Task: estimate the HSE06 result for hydrogen interstitial near the heterointerface of an amorphous ZrO₂ film on amorphous Al₂O₃ (4.7 Å into the amorphous Al2O3 from interface 2, bonded to 1 O at charge +1, bonded to 2 Al at charge -1) (remark: one site in one model; one charge is only metastable; its depth differs with its charge; this method missed its lab check; includes rebonding).
Answer: ε_vert(0→+1) − E_VBM(a-ZrO₂) 0.73 eV, relaxation energy after the vertical transition from charge 0 to +1 4.79 eV and ΔQ between the relaxed geometries of charge states +1 and 0 3.9 amu^½ Å